Simulation summary

[DFT (LDA)] ordered Ba0.5Sr0.5TiO3 in Amm2: CBM effective mass = 0.60 m₀
[DFT-PBEsol] ordered CdS0.5Se0.5 in P3m1: CBM effective mass = 0.07 m₀
[r2SCAN+rVV10+SOC] LiYF2I2 in R3m: CBM effective mass = 2.66 m₀
[DFT-PBEsol] CsCuCl3 in C2221, +1% biaxial strain in the (001) plane, other dimensions held (remark: doubtful): CBM effective mass = 3.96 m₀
[PBEsol+D3(BJ)] PbCl2-type CaF2, -1% axial strain in the [010] direction: CBM effective mass = 0.54 m₀
[GLLB-SC] CsGeI2Br in Pmmm, +2% axial strain in the [100] direction (remark: doubtful): CBM effective mass = 0.25 m₀
[DFT-PBE] InGa3Al2N6 in Cm: CBM effective mass = 0.19 m₀
[DFT-PBEsol] ordered AlAs0.5Sb0.5 in F-43m, (001) biaxial strain, ε = -1.5%: CBM effective mass = 0.10 m₀
[DFT-PBE] Pb2ZnS2Se in Cm (remark: doubtful: the cell's symmetry or starting geometry may have kept it from a lower structure): CBM effective mass = 0.28 m₀
[DFT-PBEsol] Mg6ZnSe7 in R-3m: CBM effective mass = 0.31 m₀
[RPBE] ordered Ga0.5Al0.5Sb in Cm, +6.75% shear, axes [100] and [010] (remark: doubtful): CBM effective mass = 0.04 m₀
[SCAN] cristobalite-type GeO2 in P41212: CBM effective mass = 0.44 m₀
[DFT-PBE] ordered Hg0.5Zn0.5SnO3 in R3, (0001)-plane biaxial strain: +2.4%, cell clamped out of plane: CBM effective mass = 0.10 m₀
[DFT-PBEsol] Ruddlesden-Popper Sr2SnO4 in I4/mmm, -2.4% biaxial strain in the (100) plane: CBM effective mass = 0.36 m₀
[DFT (LDA)] ordered Mg0.25Cd0.25Zn0.5O in Pm, -1% axial strain in the [001] direction: CBM effective mass = 0.17 m₀
[DFT-PBE] LaCuOTe in P4/nmm, +6.75% shear strain between [110] and [001] (remark: doubtful): CBM effective mass = 1.24 m₀